Simulation summary

With ωB97M-V/SMD//B3LYP-D4, we obtain for the fourth transition state in the aqueous cleavage of the Ta-O bond of TaO(OH)2-OTaO(OH)2 (a cluster model of Ta2O5) by two HF (3 further explicit waters, etchant at 1 mol/L, its parts already together, a path on which the metal first binds the new group; at this point: 2 H transfers) a Wiberg bond index of the Ta–O bond to the leaving group of 0.67, a q_IAO(central Ta) of 2.00 e and an IAO charge on the leaving O of -0.86 e.
Calculations on the etch step (*O)3Si(CH3) + HF(g) + NH3(g) → (*O)2SiF(CH3) + *OH + NH3(g) (HF breaking the Si-O back bond, with NH3 as the proton's relay) on amorphous SiO2 with 4.1 Si-CH3 per nm² (at the Si that starts bonded to O at 1.61, O at 1.64, O at 1.66 and C at 1.84 Å, whose 1.66 Å bond breaks, 1.45 nm² cell) with r²SCAN+rVV10 (remark: not checked against measurements; may include the release of crowding strain; one patch of a glass that a learned potential made; one site of one small amorphous model) yield an overall reaction energy (isolated reactants to isolated products) of -1.65 eV and a ΔE_rxn from isolated reactants to adsorbed products (before desorption) of -2.41 eV.
With LAK on r²SCAN geometries, we obtain for a Ga atom (bonded to 4 O; 3.84 Å from the defect) at an O vacancy (charge 0; the missing O was bonded to 1 In and 2 Zn; nearest metals In at 1.8 Å, Zn at 1.8 Å, Zn at 2.2 Å, Zn at 2.8 Å and In at 3.4 Å) in a-In–Ga–Zn–O with cation ratio In:Ga:Zn = 1:1:2 (remark: such values missed their lab check; a learned potential made the glass) a nuclear quadrupole coupling constant C_Q of ⁷¹Ga of -13.1 MHz.
With optB88-vdW//rev-vdW-DF2, we obtain for TiF4 on Si/Ti-terminated Ti5Si3(0001) (remark: the same calculation in rev-vdW-DF2 missed its lab check on binding energies; the program warned about an electronic state) a harmonic free energy of adsorption at 10 Pa and 200 °C of -1.24 eV, a harmonic free energy of adsorption at 10 Pa and 300 °C of -0.98 eV and a harmonic free energy of adsorption at 10 Pa and 400 °C of -0.72 eV.
Calculations on In on Hf's site next to a vacancy of O in monoclinic HfO2 in P21/c (on the O site with 3 Hf neighbours at a mean 2.08 Å, net spin 0 μB at charge -1 and 1 μB at charge -2) with r2SCAN meta-GGA (remark: one charge would lose its carrier to a band; such barriers missed their lab check, and real ones can be far lower) yield an electron capture barrier Eb (classical, CCD, initial charge state q = -1) of 0.22 eV.
With CCSD(T)//PBE0-D3(BJ), we obtain for the gas-phase reaction Al(tBu)3 + HF → Al(tBu)2F + isobutane a heat of reaction at 298 K (ΔH, negative if exothermic) of -221.5 kJ mol⁻¹.
Calculations on an ordered monolayer of the amine C6H7N (R-NH2 → RNH2*, R = phenyl) on clean W(110) (surface density 4.72 molecules per nm², 2 in each cell) with BEEF-vdW on rev-vdW-DF2 geometries (remark: not checked against measurements) yield an energy of reaction per attached molecule starting from the unfunctionalised substrate and the gas (negative if downhill) of -0.62 eV and a Φ_bare of 5.06 eV.
With r2SCAN meta-GGA, we obtain for an ordered substitutional alloy with C occupying 1/8 of the Ga sites in GaAs in F-43m, No. 216 (Ga7CAs8 (F-43m), uncharged cell, stretched in the [111] direction with all other strains free to relax) (remark: run without spin, though a magnetic state lies lower at the highest stress) a true tensile stress at 10.6% strain of 7.78 GPa and a true tensile stress at 11.2% strain of 7.90 GPa.
Calculations on the polar Pca2₁ phase of HfO2 with 3.12 cat.% Ba and compensating vacancies on 1.56% of O sites (biaxially strained (-2%) (001) film, single Hf31BaO63 SQS, coherent polarization reversal by exchange of the polar and nonpolar spacer layers) with r²SCAN+rVV10 yield an anion switching displacement relative to the cations (mean) of 0.569 Å and an average effective charge carried by an anion during switching of -2.02 e.
Calculations on C6H6 on the (0001) surface of cobalt with r²SCAN+rVV10//rev-vdW-DF2 (remark: the same calculation in rev-vdW-DF2 missed its lab check on binding energies) yield a harmonic free energy of adsorption at 10 Pa and 200 °C of -0.47 eV, a harmonic free energy of adsorption at 10 Pa and 300 °C of -0.22 eV and a harmonic free energy of adsorption at 10 Pa and 400 °C of 0.02 eV.
With r2SCAN meta-GGA, we obtain for a Ga atom (bonded to 4 O; 2.35 Å from the defect) at interstitial H (charge -1; as H on metal; nearest metals In at 1.8 Å, Ga at 2.4 Å, Zn at 2.6 Å, Zn at 2.7 Å and Ga at 3.3 Å) in a-In–Ga–Zn–O with cation ratio In:Ga:Zn = 1:1:4 (remark: such values missed their lab check; a learned potential made the glass; usually not the lowest form at this charge) a nuclear quadrupole coupling constant C_Q of ⁷¹Ga of -25.3 MHz and a quadrupolar asymmetry of 0.42.
With r²SCAN-D4//ωB97X-D3(BJ), we obtain for the gas-phase dissociation Ni(OH)2 → Ni(OH) + OH (remark: not checked against measurements) a bond strength (BDE, 0 K) of 4.22 eV.
With RPBE//rev-vdW-DF2, we obtain for the reaction cyclo[CH2CH2CH2CH2CH2]* → cyclo[CH2CH2CH2CH2CH]* + H* on Ir(211) an energy of the activated complex relative to the reactant in the gas phase of 0.81 eV.
Calculations on a C atom (in C9H17HfN2; bonded to H, 2 C and Hf; one of 5 alike) of the adsorbed product of the step HfCp(NMe2)3 → Hf(C5H5)(NMe2)2* + NMe2* on TiN(100) (clean surface) (0.86 nm⁻² coverage) with PBEsol ΔSCF on r²SCAN+rVV10 geometries (remark: not checked against measurements; the program warned about the relaxation's electronic state; the product may have lower forms) yield a core-level C 1s binding-energy shift (relative to C bonded to H, 2 C and Hf in gaseous HfCp(NMe2)3, after adding the adsorbate-free surface's work function) of -1.68 eV.
Calculations on a Ga atom (bonded to 4 O at 1.85 to 1.88 Å) in amorphous InGaO_x (In/Ga = 1/1) (sample 3, generated by quenching, no defect introduced) with LAK on r²SCAN geometries (remark: such values missed their lab check; a learned potential made the glass) yield a nuclear quadrupole coupling constant C_Q of ⁷¹Ga of 11.3 MHz.
With HISS, we obtain for substitutional Pd on the Si site in beta-Si3N4 (N↑ − N↓ equivalent to 2 μB at q = -2 and 1 μB at q = -3) (remark: such barriers missed their lab check, and real ones can be far lower) an activation barrier for capture of an electron at charge -2, Marcus model of 0.27 eV.
Calculations on the gas-phase reaction SnCl3(NHiPr) → SnCl3(NH2) + propene with PBE0-D3(BJ) (remark: not checked against measurements) yield a heat of reaction at 298 K (ΔH, negative if exothermic) of 82.4 kJ mol⁻¹ and a ΔS_rxn at 298 K and 1 bar of 192 J/(mol K).
Calculations on polar orthorhombic (Pca21) HfO2 with La on 6.25% of the cation sites and Mo on 3.12% of the cation sites (stress-free, one quasi-random Hf29La2MoO64 cell, single domain, axis 1 the long one and 3 along the polarization as counted from fluorite) with r²SCAN+rVV10 (remark: not checked against measurements) yield a C11 of 341 GPa, a C22 of 386 GPa, a C33 of 374 GPa, a C23 of 129 GPa, a C13 of 104 GPa and a C12 of 136 GPa.
Calculations on phosphorus at a Σ13 (431)[-111] symmetrical tilt grain boundary in body-centered cubic molybdenum (substitutional (Mo replaced), solute loading 0.99 atoms per nm²) with PBEsol + Landauer transport (remark: the same calculation in r2SCAN missed its lab check on pure metals' clean boundaries; may not be converged) yield an impurity-induced excess boundary resistance (resistance × area) of 0.080 fΩ m², a RA of 0.850 fΩ m², a mean electron reflectivity of 51.1 % and a Landauer conductance divided by cross-sectional area of 0.6008 ×10¹⁵ S/m².
Calculations on one impact of a neutral 25 eV H atom on bare Cu(111) (incident along the normal, on a line that passes 0.71 Å from Cu at the top and 1.90 Å from Cu at the top, slab at 0 K, depths below the host's highest atom, negative above it) with r²SCAN molecular dynamics (remark: one trajectory, not a mean; leaves out the loss to the electrons, which may be larger) yield a projectile–nearest-atom separation at 26.6 fs of 2.48 Å.
Calculations on gaseous TaF2⁺ (cation of: tantalum difluoride) with ωB97M-V//ωB97X-D3(BJ) yield a GS spin multiplicity of 3.
With GGA-PBEsol, we obtain for La substituting for Ti in a Ti3AlC(001)/monoclinic HfO2(001)/Ti3AlC(001) stack (in the outermost electrode layer at interface 1, site coordinated by 4 Al, 1 C and 1 O, areal density 7.5×10¹³ cm⁻²) (remark: one site in one model) a qB(La), the net Bader charge of 1.08 e.
With GGA-PBEsol, we obtain for Ir on a lattice site in alpha-Ti in P6_3/mmc, No. 194 (remark: this method missed its lab check) a V_rel of -4.6 Å3, a slope of the defect formation energy versus biaxial strain in the (001) plane (tensile positive) of 31 meV/%, a dE_f/dε for uniaxial stress ∥ [100] (ε > 0 in tension, min. over orientations) of -63 meV/% and a strain derivative of the defect formation energy for uniaxial stress along [100] (tensile strain positive), maximum over defect orientations of 45 meV/%.
With PBEsol ΔSCF on r²SCAN geometries, we obtain for substitutional Sn on the Mg site in MgO (charge +2, atom: O with 1 Sn at 2.07 Å and 5 Mg at 2.16 to 2.19 Å, 2.1 Å from the defect) (remark: such values missed their lab check) an O 1s XPS chemical shift relative to the defect-free host of 1.57 eV.
With rev-vdW-DF2, we obtain for one zinc atom incorporated on the nickel sublattice of NiSi2 at 0.7 Å below the silicon-terminated (111) face (Zn does not stay on-site when relaxed) (remark: this method missed its lab check on pure metals) a substitution energy of Zn for Ni relative to solid Zn and ferromagnetic bulk Ni of 1.88 eV and an E_seg (vs. equivalent site 3.8 Å deep, negative when this site is preferred) of -1.07 eV.
With r2SCAN meta-GGA, we obtain for an O atom (neighbours Ga at 1.85 Å (which has 4 O), Zn at 1.96 Å (3 O), Zn at 1.99 Å (5 O); 2.73 Å from the defect) at an O vacancy (charge +1; the missing O was bonded to 1 In, 1 Ga and 1 Zn; nearest metals In at 1.8 Å, Ga at 2.2 Å, Zn at 2.2 Å, Zn at 2.8 Å and Ga at 3.0 Å) in melt-quenched amorphous InGaZnO4 (quench rate 3 K/ps) (remark: a learned potential made the glass; it may ionize in a larger cell; this form is never the stable one in HSE06) a s-orbital spin population in the atom's PAW sphere of 0.009 electrons and a p-orbital spin population in the atom's PAW sphere of 0.040 electrons.
Calculations on V_O near the SiO2/4H-SiC interface, polar (0001) and (000-1) faces (5.2 Å into the amorphous SiO2 from interface 1, the Si face, (0001), of 4H-SiC against SiO2, total charge 0, reaction: Si-Si + H2O → Si-OH + H-Si) with r²SCAN+rVV10 (remark: one path at one site in one model; not checked against measurements) yield an initial-state energy, EIS, with the lone neutral site and H2O in the gas phase as the energy zero of -0.34 eV, a transition-state energy relative to the isolated neutral site and gas-phase H2O of 0.90 eV and a ΔEFS vs. neutral site + H2O(g) of -2.29 eV.
Calculations on a surface Si atom (bonded to 3 Si, and to F of the adsorbate; 0.3 Å below the adsorbate-free surface's top heavy atom; one of 2 alike) beside reacted octafluorocyclobutane (split into C4F6 (with no bond to the surface) and 2 × F (on Si)) on adsorbate-free Si(100) with buckled Si-Si dimers in a p(2×2) arrangement (0.85 nm⁻² coverage) with HSE06 ΔSCF on r²SCAN+rVV10 geometries (remark: its lab check passed, but had no case like this; other products may be lower) yield an EB(Si 2p3/2) (adsorbate-free surface E_vac = 0, calibrated to one experimental line) of 105.32 eV and a Si 2p3/2 chemical shift referenced to the substrate's own Si 2p3/2 line of 1.02 eV.
Calculations on an O atom (neighbours Ga at 1.85 Å (which has 4 O), Zn at 1.89 Å (3 O), Zn at 1.99 Å (4 O); 3.27 Å from the defect) at an O vacancy (charge +1; the missing O was bonded to 4 Zn; nearest metals Zn at 1.9 Å, Zn at 2.0 Å, Zn at 2.8 Å, Zn at 2.9 Å and Zn at 3.2 Å) in a-In–Ga–Zn–O with cation ratio In:Ga:Zn = 1:3:6 with r2SCAN meta-GGA (remark: not checked against measurements; a learned potential made the glass; this form is never the stable one in HSE06) yield a ¹⁷O isotropic hyperfine coupling constant of -34.4 MHz, a ¹⁷O hyperfine coupling Axx (smallest-magnitude principal value) of -28.3 MHz, an oxygen-17 principal hyperfine parameter A of intermediate magnitude of -28.6 MHz and an oxygen-17 principal hyperfine parameter A of largest magnitude of -46.3 MHz.
With DD-PBE0 on HSE06 geometries, we obtain for the Si self-interstitial in 4H-SiC in P6_3mc, No. 186 (4H polytype, charge -1, spin 1/2, about C1 symmetry, nucleus: Si with 4 C at 1.88 to 1.92 Å, 2.91 Å from the atom with the most spin) (remark: this charge is never the stable one) a site spin magnetisation (Voronoi-cell integration) of 0.046 electrons.
With rev-vdW-DF2, we obtain for CH3CHC(O)CHCCHC on the (0001) surface of ruthenium a shortest adsorbate-to-substrate C–Ru bond distance of 2.00 Å, a shortest adsorbate-to-substrate O–Ru bond distance of 2.04 Å, a longest C–C bond in the adsorbed species of 1.51 Å and a C–O bond length in the adsorbate of 1.32 Å.
Calculations on substitutional Fe on the Al site in AlN (q = +1, spin state 2S = 4) with r2SCAN meta-GGA (remark: sensitive to a small gap between the defect's levels) yield a Fe self-force constant along the softest principal axis of 20.6 eV/Å², an on-site IFC of Fe (intermediate axis) of 20.6 eV/Å² and a Fe self-force constant along the stiffest principal axis of 20.7 eV/Å².